Calculated properties

* H-terminated Si(100)-(2×1) (initially one H per dimer atom) with 0.8 H atoms per nm² replaced by I, recoil ejection of I from the surface, 4.331 eV I recoil perpendicular to and away from the surface, outermost site, 1 I–Si surface bond, cell area 1.18 nm², 0 K, one run: r2SCAN molecular dynamics magnetic moment within the I's atomic spheres (at 20.59 fs) 0.00 μB, magnetic moment within the I's atomic spheres (at 42.59 fs) 0.00 μB, magnetic moment within the I's atomic spheres (at 71.19 fs) 0.00 μB, magnetic moment within the I's atomic spheres (at 104.19 fs) 0.00 μB, magnetic moment within the I's atomic spheres (at 148.19 fs) 0.38 μB